First-principles data

The (110) surface of tetragonal Ni4PtFeMn4 [P4/m, No. 83] (14.1 Å thick film) was studied in HSE06 hybrid DFT, where its calculated bandgap equals 0.0 eV. PbMgSnSe3 [C2] was studied in r2SCAN meta-GGA, where its photon energy at which the absorption coefficient reaches 10 μm⁻¹ equals 1.673 eV, its reflectance at 589 nm equals 43.37 %, its refractive index at a wavelength of 589 nm equals 4.596, its 589 nm extinction coefficient equals 1.072, its refractive index at a wavelength of 193 nm equals 1.557 and its 193 nm extinction coefficient equals 1.677.